DFT results

crystal	space group	functional	formation energy per atom [eV atom⁻¹]	measured
ScVB3	Cmcm, #63	r²SCAN	-0.54	-
Na2Li2Zn15	R-3m, #166	r²SCAN	-0.10	-
B2 LaMg	-	r²SCAN	-0.12	formation enthalpy = -0.0932 eV/atom (298 K)
palladium disulfide	R-3m, #166	HSE06+D3	-0.16	PdS2 (Pbca): formation enthalpy = -18.7 kcal/mol (298 K)
BaPd	P63/mmc, #194	r²SCAN	-0.59	-
VRuIr6	P4332, #212	r²SCAN	-0.20	-
Nb5MoB12	Pmmm, #47	r²SCAN	-0.67	-
Zr2SnO2	I4/mmm, #139	r²SCAN	-2.35	-
Ba2Ta2O7	Cmcm, #63	HSE06	-3.12	-
La3Mo4O12	P1, #1	r2SCAN+U	-2.74	-
MgH2Te2	P-3m1, #164	r2SCAN+rVV10	-0.23	-
CaBiScTiO6	R3, #146	r²SCAN	-2.98	-